- Se2Si (I-42d), As substituting for Se: r²SCAN+rVV10 with HSE06 band edges transition level above valence band (+1/0) 0.30 eV, transition level below conduction band (+1/0) 2.98 eV, transition level above valence band (0/-1) 1.54 eV, transition level below conduction band (0/-1) 1.74 eV
- Ge2IrMg4Rh(10-10) surface (P-6m2), a half-occupied layer of Ge termination above Mg2Rh and, on the other side, a half-occupied layer of Ge termination above Mg2Ir: r2SCAN meta-GGA mean surface energy 1.28 J/m², mean tensile surface stress averaged over directions 1.4 N/m
- anatase TiO2 (I41/amd), Nb on Ti's site next to Y on Ti's site: HSE06 hybrid DFT (remark: shallow levels aren't counted) lowest stable charge 0 e
- Cu3PSe4 (Pmn21), N substituting for Se, site 2a: 0 0.15 0.62: HSE06 hybrid DFT transition level above valence band (0/-1) 0.04 eV, transition level below conduction band (0/-1) 1.02 eV
- monoclinic HfO2 (P21/c), W substituting for Hf paired with Sc substituting for Hf: HSE06 hybrid DFT transition level above valence band (+2/+1) 0.15 eV, transition level below conduction band (+2/+1) 5.53 eV, transition level above valence band (+1/0) 3.04 eV, transition level below conduction band (+1/0) 2.65 eV, transition level above valence band (0/-1) 3.72 eV, transition level below conduction band (0/-1) 1.97 eV
- DyNaSe2 (R-3m), interstitial Se: r²SCAN+rVV10 with HSE06 band edges (remark: further charges may be stable; 4f levels left out) transition level above valence band (+2/0) 0.32 eV, transition level below conduction band (+2/0) 2.30 eV, transition level above valence band (0/-2) 2.54 eV, transition level below conduction band (0/-2) 0.07 eV
- O3SiZn ilmenite(0001) surface, Zn termination above 3 O, from the bulk band edges: r2SCAN meta-GGA electron affinity 1.4 eV
- CeCr4Al8 (I4/mmm), (101) surface, ending in half a plane of Al over CeCr2Al2: r2SCAN meta-GGA work function 3.8 eV
- O5SrTiV (C2/c): r2SCAN meta-GGA nearest neighbours (V–O) 1.77 Å, nearest neighbours (Ti–O) 1.88 Å, nearest neighbours (Sr–O) 2.47 Å
- KRbS (Pnma), Rb-on-K antisite defect, growth conditions most conducive to defect formation: r²SCAN+rVV10 with HSE06 band edges formation energy with Fermi level in mid gap 0.07 eV
- β-O2Te(106) surface, 0.5 O (out of TeO) termination above Te0.5O0.5 (out of O2Te), a half-occupied layer of O, 0.5 O (out of O2Te), 0.5 Te (out of TeO), a half-occupied layer of TeO, a half-occupied layer of O2Te, a half-occupied layer of O, a half-occupied layer of O, a half-occupied layer of O2Te, a half-occupied layer of TeO, Te0.5O (out of TeO), TeO1.5 (out of O2Te), O, a half-occupied layer of O, Te0.5O1.5 (out of O2Te), TeO0.5 (out of TeO) and TeO, from the bulk band edges: r²SCAN+rVV10 ionization potential 6.1 eV
- Hf2SnY(110) surface (Cmcm), Hf termination above Hf and Y and, on the other side, Y termination above Sn: r2SCAN meta-GGA mean surface energy 1.78 J/m², mean tensile surface stress averaged over directions 1.1 N/m
- B3LaO6 (C2/c), B monovacancy, Wyckoff 4e, x = 0, y = 0.78, z = 0.25: HSE06 hybrid DFT (remark: further charges may be stable) transition level above valence band (+3/+1) 0.65 eV, transition level below conduction band (+3/+1) 6.74 eV, transition level above valence band (+1/-1) 1.76 eV, transition level below conduction band (+1/-1) 5.63 eV, transition level above valence band (-1/-3) 2.39 eV, transition level below conduction band (-1/-3) 5.00 eV
- C8H14ClGaN6S2 (P-1), H vacancy, site 2i at 0.22 0.23 0.76, in equilibrium with the phases into which the crystal would decompose: r²SCAN+rVV10 with HSE06 band edges formation energy with Fermi level at valence band top (charge +1) 0.70 eV, formation energy with Fermi level at valence band top (charge 0) 0.83 eV, formation energy with Fermi level at valence band top (charge -1) 2.71 eV
- 4H-SiC (P63mc), Sn on C's site, site 2b at 1/3 2/3 0.44: HSE06 hybrid DFT zero phonon line (electron capture at charge +1) 2.22 eV, relaxation energy (electron capture at charge +1) 0.39 eV, mean phonon energy (electron capture at charge +1) 83 meV, lower bound on the Huang Rhys factor (electron capture at charge +1) 4.7, classical barrier to nonradiative capture (electron capture at charge +1) 2.18 eV, emission peak if radiative (electron capture at charge +1) 1.84 eV
- BeCd3Te4(100) surface (P-43m), a half-occupied layer of Cd termination above 2 Te: r²SCAN+rVV10 outer atoms move out from slab middle (Cd) -1.40 Å
- CuLaMg4(10-10) surface (P-62m), Mg termination above La: r2SCAN meta-GGA tensile surface stress averaged over directions 0.7 N/m
- PdS4U2(111) surface (Fdd2), a half-occupied layer of U termination above PdS: r2SCAN meta-GGA work function 3.7 eV
- monoclinic O2Zr (P21/c), Zr monovacancy paired with Ti substituting for Zr: r2SCAN meta-GGA (remark: Ti_Zr–v_Zr can rearrange into a lower defect) metastable transition level above valence band (-3/-4) 1.03 eV
- InLaO4Sr (Pca21), In-on-La antisite defect: r²SCAN with HSE06 band edges zero phonon line (hole capture at charge -2) 2.85 eV, relaxation energy (hole capture at charge -2) 1.27 eV, mean phonon energy (hole capture at charge -2) 37 meV, lower bound on the Huang Rhys factor (hole capture at charge -2) 34.0, classical barrier to nonradiative capture (hole capture at charge -2) 0.50 eV, emission peak if radiative (hole capture at charge -2) 1.59 eV
- MgO3Zn2(010) surface (Cc), MgZnO2 termination above Zn2O2, from the bulk band edges: HSE06 hybrid DFT ionization potential 6.6 eV
- InSe3Si(001) surface (C2/m), Se termination above Si: r²SCAN+rVV10 cleavage energy 17.7 meV/Å², tensile surface stress averaged over directions 0.1 N/m
- Ti2O3 (Immm), (011) surface, ending in O over Ti, O and Ti: r²SCAN+U moment within spheres of topmost atoms (Ti) 0.64 μB
- MoSeS (P-6m2), neutral Se vacancy, Se-rich: r²SCAN+rVV10 unrelaxed formation energy 2.96 eV, change of net moment 0.0 μB